Crystal  Space group  Functional  Remark  Result
kesterite Cu2ZnSnSe4  -  HSE06  -  calculated HOMO-LUMO energy gap ΔEHL 0.824 eV
Ta11NbSe48I4  P2  r2SCAN  doubtful: the cells may differ in a second way, such as a distortion that only some of them made, so their differences needn't come from the stated change  calculated bandgap energy 0.5 eV